DFT results

[HISS] ordered SrZn2In0.5Al1.5 (space group P-4m2, #115), neutral zinc vacancy (site 2 of 3), 30-atom cell: density of states within about 0.4 eV of the Fermi level = 0.335 states/eV per atom